{"compound": "a Si dangling bond (backed by three O) with added Cl near the interface of SiO2 on Si0.5Ge0.5(001) strained to Si", "system": "3.2 Å into the amorphous SiO2 from interface 2", "method": "r²SCAN", "remark": "one site in one model; shallow levels aren't counted; a lower structure may be missing", "stable charge state across the Si0.5Ge0.5 band gap [e]": 0.00}